Formula  Case  Method  Voronoi spin population of the atom [electrons]
Si (silicon)  Co substitutional (Co(Si)), charge -1, spin 1, about Cs symmetry, nucleus: Si with 1 Co at 2.31 Å and 3 Si at 2.33 to 2.38 Å, 2.31 Å from the atom with the most spin, mean of 2 alike  r²SCAN on HSE06 geometries  0.045